{"compound": "SrAu4", "space_group": "I4/mmm", "method": "r²SCAN", "Au 5d orbital occupancy per atom": 9.8, "normalized first moment of the occupied Au 5d projected density of states about EF [eV]": -4.15}